First-principles data

Calculations on SrGe2Br5Cl in Cm with rVV10 yield a hole effective mass (harmonic mean over directions) of 1.487 mₑ and a highest zone-center phonon frequency of the computed cell of 185.3 cm⁻¹. With BEEF-vdW, we obtain for Pd₃Ir₃GeSi₂ in #174 (constrained to the Pd₃Ni₃GeSi₂ lattice) a calculated energy band gap of 0.00 eV. Calculations on Ge₄O₂SBr₂ in #12 with MACE-MPA-0 (machine-learned potential) yield a minimum optical phonon frequency ω_min at the Γ point (imaginary modes negative) of -103.3 cm⁻¹. Calculations on Au2AgGa in I4/mmm with r2SCAN yield a crystallographic density D_x of 13.90 g/cm³, a mean nearest-neighbor separation of 2.871 Å, a lattice parameter a of 4.146 Å, a cell length c of 7.948 Å and an average of the 12 shortest interatomic distances from the Au site of 2.891 Å.